1. amorphous HfO2 with 6.7 OH per nm², F atom (bonded to Xe, and to Hf of the surface) of intact adsorbed XeF2, coverage 0.84 per nm²: PBEsol ΔSCF on r2SCAN+rVV10 geometries (remark: its lab check passed, but had no case like this; one small patch, and a learned potential made the glass; at best metastable, as a reacted form is lower; less sure, as electrons probably drifted into a level that the hole pulls down) F 1s core-level binding energy (CLBE, from the surface's pre-adsorption vacuum level, aligned to one measured peak) 690.16 eV